DFT results

[r²SCAN] Ni5AgGa4 (P4/mmm): interband contribution to ε_2 at 3 eV = 6.6, interband contribution to ε_2 at 5 eV = 8.4